Computed values

formula, space group, functional, result, lab value
orthorhombic FeN₂H₄PO₄, Pccn, r2SCAN shifted to the HSE06 gap, RI (long-wavelength limit) 1.79; electronic dielectric constant 3.20; real refractive index (589 nm) 1.84; double refraction at long wavelengths 0.087; birefringence (λ = 589 nm) 0.104; Abbe's number 19, -
monoclinic PbSiH₂F₈, C2/m, r2SCAN shifted to the HSE06 gap+SOC, RI (long-wavelength limit) 1.53; electronic dielectric constant 2.35; real refractive index (589 nm) 1.55; double refraction at long wavelengths 0.080; birefringence (λ = 589 nm) 0.082; Abbe's number 52, -
orthorhombic MgBa₂P₂, Cmc2₁, r2SCAN+rVV10 shifted to the HSE06 gap, RI (long-wavelength limit) 2.74; electronic dielectric constant 7.52; real refractive index (589 nm) 3.30; double refraction at long wavelengths 0.092; birefringence (λ = 589 nm) 0.246; threshold energy for direct absorption of 1 per micrometer 1.84 eV, -
rhombohedral BiSr₃KO₆, R3̄c, r2SCAN shifted to the HSE06 gap, RI (long-wavelength limit) 1.92; electronic dielectric constant 3.69; real refractive index (589 nm) 1.98; double refraction at long wavelengths 0.033; birefringence (λ = 589 nm) 0.043; Abbe's number 20, -
Cs3Ba2PuO6, C2/m, r2SCAN shifted to the HSE06 gap, RI (long-wavelength limit) 1.88; electronic dielectric constant 3.53; real refractive index (589 nm) 1.91; double refraction at long wavelengths 0.037; birefringence (λ = 589 nm) 0.040; Abbe's number 34, -
monoclinic C₁₈H₁₆Br₂N₄, P2₁/c, r2SCAN+rVV10 shifted to the HSE06 gap, RI (long-wavelength limit) 2.04; electronic dielectric constant 4.17; real refractive index (589 nm) 2.31; double refraction at long wavelengths 0.960; birefringence (λ = 589 nm) 1.483; threshold energy for direct absorption of 1 per micrometer 2.89 eV, -
rhombohedral PdCaF₆, R3̄m, r2SCAN shifted to the HSE06 gap, RI (long-wavelength limit) 1.77; electronic dielectric constant 3.14; real refractive index (589 nm) 1.81; double refraction at long wavelengths 0.134; birefringence (λ = 589 nm) 0.147; Abbe's number 27, -
monoclinic C₇H₇ClN₄, P2₁/c, r2SCAN+rVV10 shifted to the HSE06 gap, RI (long-wavelength limit) 1.70; electronic dielectric constant 2.87; real refractive index (589 nm) 1.72; double refraction at long wavelengths 0.224; birefringence (λ = 589 nm) 0.239; Abbe's number 38, -
orthorhombic SnGa₄O₇, Pmn2₁, r2SCAN shifted to the HSE06 gap, RI (long-wavelength limit) 1.85; electronic dielectric constant 3.43; real refractive index (589 nm) 1.90; double refraction at long wavelengths 0.042; birefringence (λ = 589 nm) 0.049; Abbe's number 24, -
CsRa2Ni2F9, R3m, r2SCAN+U shifted to the HSE06 gap, RI (long-wavelength limit) 1.60; electronic dielectric constant 2.56; real refractive index (589 nm) 1.61; double refraction at long wavelengths 0.006; birefringence (λ = 589 nm) 0.006; Abbe's number 79, -
orthorhombic BaCoCm₂O₅, Immm, r2SCAN+U shifted to the HSE06 gap, RI (long-wavelength limit) 2.16; electronic dielectric constant 4.66; real refractive index (589 nm) 2.22; double refraction at long wavelengths 0.035; birefringence (λ = 589 nm) 0.044; Abbe's number 24, -
C21H15NO3, P-1, r2SCAN+rVV10 shifted to the HSE06 gap, RI (long-wavelength limit) 1.94; electronic dielectric constant 3.77; real refractive index (589 nm) 2.08; double refraction at long wavelengths 0.607; birefringence (λ = 589 nm) 0.793; threshold energy for direct absorption of 1 per micrometer 2.75 eV, -
monoclinic RuKCsF₆, Cm, r2SCAN shifted to the HSE06 gap, RI (long-wavelength limit) 1.57; electronic dielectric constant 2.46; real refractive index (589 nm) 1.59; double refraction at long wavelengths 0.035; birefringence (λ = 589 nm) 0.037; threshold energy for direct absorption of 1 per micrometer 4.13 eV, -
orthorhombic Ni₃Ta₂S₈, Pbam, r2SCAN shifted to the HSE06 gap, RI (long-wavelength limit) 3.52; electronic dielectric constant 12.4; real refractive index (589 nm) 3.48; double refraction at long wavelengths 0.206; birefringence (λ = 589 nm) 0.748; threshold energy for direct absorption of 1 per micrometer 1.25 eV, -
CdIn2Se3S, P1, r2SCAN+rVV10 shifted to the HSE06 gap, RI (long-wavelength limit) 2.52; electronic dielectric constant 6.37; real refractive index (589 nm) 2.85; double refraction at long wavelengths 0.040; birefringence (λ = 589 nm) 0.089; threshold energy for direct absorption of 1 per micrometer 2.02 eV, -
orthorhombic Tl₃CsCl₄, Cmmm, r2SCAN shifted to the HSE06 gap+SOC, RI (long-wavelength limit) 1.96; electronic dielectric constant 3.84; real refractive index (589 nm) 2.04; double refraction at long wavelengths 0.005; birefringence (λ = 589 nm) 0.006; Abbe's number 16, -
TeSO4, Cc, r2SCAN shifted to the HSE06 gap, RI (long-wavelength limit) 1.98; electronic dielectric constant 3.92; real refractive index (589 nm) 2.04; double refraction at long wavelengths 0.160; birefringence (λ = 589 nm) 0.183; Abbe's number 24, -
C13H14N2O4, P21, r2SCAN+rVV10 shifted to the HSE06 gap, RI (long-wavelength limit) 1.74; electronic dielectric constant 3.03; real refractive index (589 nm) 1.78; double refraction at long wavelengths 0.301; birefringence (λ = 589 nm) 0.352; Abbe's number 23, -
helvite (Mn₄Be₃Si₃O₁₂S), -, r2SCAN+U shifted to the HSE06 gap, RI (long-wavelength limit) 1.72; electronic dielectric constant 2.97; real refractive index (589 nm) 1.75; Abbe's number 42; threshold energy for direct absorption of 1 per micrometer 4.87 eV; theoretical E_onset − Eg 0.13 eV, "refractive index 1.739 (helvine, single crystal, at 589 nm, natural mineral)"
SrMg30NiO32, P4/mmm, r2SCAN+U shifted to the HSE06 gap, RI (long-wavelength limit) 1.70; electronic dielectric constant 2.90; real refractive index (589 nm) 1.72; double refraction at long wavelengths 0.000; birefringence (λ = 589 nm) 0.000; Abbe's number 64, -
cubic EuLiF₃, Pm3̄m, r2SCAN shifted to the HSE06 gap, RI (long-wavelength limit) 1.63; electronic dielectric constant 2.67; real refractive index (589 nm) 1.66; Abbe's number 27; threshold energy for direct absorption of 1 per micrometer 3.55 eV; theoretical E_onset − Eg 0.02 eV, -
monoclinic HfCrCuS₄, P2/m, r2SCAN shifted to the HSE06 gap, RI (long-wavelength limit) 3.33; electronic dielectric constant 11.1; real refractive index (589 nm) 3.81; double refraction at long wavelengths 0.459; birefringence (λ = 589 nm) 1.188; threshold energy for direct absorption of 1 per micrometer 1.12 eV, -
trigonal Na₂GePoO₆, P3̄1c, r2SCAN shifted to the HSE06 gap, RI (long-wavelength limit) 1.94; electronic dielectric constant 3.76; real refractive index (589 nm) 2.02; double refraction at long wavelengths 0.167; birefringence (λ = 589 nm) 0.211; Abbe's number 13, -
monoclinic AuLaBaTe₃, P2₁/m, r2SCAN+rVV10 shifted to the HSE06 gap, RI (long-wavelength limit) 2.86; electronic dielectric constant 8.19; real refractive index (589 nm) 3.32; double refraction at long wavelengths 0.144; birefringence (λ = 589 nm) 0.143; threshold energy for direct absorption of 1 per micrometer 1.77 eV, -
CsHo(SeO4)2, P-3, r2SCAN shifted to the HSE06 gap, RI (long-wavelength limit) 1.61; electronic dielectric constant 2.60; real refractive index (589 nm) 1.63; double refraction at long wavelengths 0.018; birefringence (λ = 589 nm) 0.018; Abbe's number 56, -
magnetoplumbite-type Fe₁₂LaO₁₉, -, r2SCAN+U shifted to the HSE06 gap, RI (long-wavelength limit) 2.39; electronic dielectric constant 5.69; real refractive index (589 nm) 2.52; double refraction at long wavelengths 0.099; birefringence (λ = 589 nm) 0.186; threshold energy for direct absorption of 1 per micrometer 1.36 eV, -
rhombohedral GaAuO₂, R3̄m, r2SCAN shifted to the HSE06 gap, RI (long-wavelength limit) 2.55; electronic dielectric constant 6.50; real refractive index (589 nm) 2.75; double refraction at long wavelengths 0.396; birefringence (λ = 589 nm) 0.573; threshold energy for direct absorption of 1 per micrometer 3.21 eV, -
monoclinic Nd₂LaNa₃Te₆, C2/m, r2SCAN+rVV10 shifted to the HSE06 gap, RI (long-wavelength limit) 2.62; electronic dielectric constant 6.89; real refractive index (589 nm) 3.00; double refraction at long wavelengths 0.157; birefringence (λ = 589 nm) 0.275; threshold energy for direct absorption of 1 per micrometer 2.69 eV, -
rhombohedral VKFr₂F₆, R3̄m, r2SCAN+U shifted to the HSE06 gap, RI (long-wavelength limit) 1.54; electronic dielectric constant 2.38; real refractive index (589 nm) 1.55; Abbe's number 81; threshold energy for direct absorption of 1 per micrometer 7.18 eV; theoretical E_onset − Eg 3.49 eV, -
Na3LiU2Te6, C2/m, r2SCAN+rVV10 shifted to the HSE06 gap, RI (long-wavelength limit) 2.87; electronic dielectric constant 8.25; double refraction at long wavelengths 0.826; birefringence (λ = 589 nm) 2.571; threshold energy for direct absorption of 1 per micrometer 1.57 eV; theoretical E_onset − Eg 0.00 eV, -
trigonal V₂PmCs₃O₈, P3̄m1, r2SCAN shifted to the HSE06 gap, RI (long-wavelength limit) 1.84; electronic dielectric constant 3.40; real refractive index (589 nm) 1.88; double refraction at long wavelengths 0.023; birefringence (λ = 589 nm) 0.023; Abbe's number 31, -
C12H10N2O, Pc, r2SCAN+rVV10 shifted to the HSE06 gap, RI (long-wavelength limit) 1.84; electronic dielectric constant 3.38; real refractive index (589 nm) 1.90; double refraction at long wavelengths 0.251; birefringence (λ = 589 nm) 0.288; Abbe's number 16, -